DFT results

r2SCAN shifted to the HSE06 gap run on PbInO(AsO4) (space group C2/c) finished: direct absorption edge (α = 1 μm⁻¹) = 4.88 eV, calculated absorption threshold measured from the band-gap energy = 0.15 eV, direct absorption edge (α = 10 μm⁻¹) = 4.95 eV, direct absorption coefficient at 589 nm = 0.00 per μm, ideal solar cell efficiency for a 0.5 μm thick absorber with direct absorption only = 0.0 %
r2SCAN+rVV10 run on Mn2HfSe6 (space group C2/m) finished: b-axis electron effective mass = 0.91 m₀, effective mass of electrons at an angle of 21° to [101] = 6.2 m₀, effective mass of electrons at an angle of 7° to [10−1] = 16 m₀
r2SCAN run on Zn2MnS3 (space group Cc) finished: shear modulus of elasticity = 28.0 GPa, Young's modulus = 74.4 GPa, Poisson ratio = 0.33, density ρ = 3.86 g/cm³, bulk modulus = 72.1 GPa, universal elastic anisotropy index = 0.88
r2SCAN run on double perovskite NaPr2IrO6 finished: spacing between the uppermost valence band and the next one of like spin = 0.00 eV
r2SCAN run on Hf3AgN (space group Cmcm) finished: d_NN(Hf–N) = 2.23 angstrom, d_NN(Hf–Ag) = 2.85 angstrom
r2SCAN run on Ag5Ga4 (space group Immm) finished: formation energy from the elements = 0.05 eV/atom
r2SCAN run on Y5Ir2Pb (space group I4/mcm) finished: magnetic moment per atom = 0.05 μB/atom
r2SCAN+rVV10 run on LaYTe2 (space group R3m) finished: mean Bader atomic volume of lanthanum = 24.8 Å^3, mean Bader atomic volume of yttrium = 18.8 Å^3, mean Bader atomic volume of tellurium = 41.2 Å^3